The (1 0 0) surface of Np₂Ni₂In [P4/mbm] (slab thickness = 10.5 Å) was studied in HSEsol (remark: not the ground state), where its net moment equals 1.63 μB per atom.